Computed values

Compound, Symmetry, Method, Electronic DOS in a window of about ±0.2 eV centered on the Fermi energy [states/eV per atom]
Al4ZnTi5, P4/mmm, vdW-DF3-opt2, 0.944